Simulation summary

## NbAu$_2$Ag(110) in P4/mmm, t$_{film}$ = 8.1 Å
PBEsol results
vacuum work function: 4.63 eV

## RbMg4Sb3 in P4/mmm, neutral Sb vacancy (4-fold site), 32-atom cell
HSE06 results
calculated energy gap between occupied and unoccupied states: 0.000 eV
largest atomic spin magnetic moment: 0.080 μB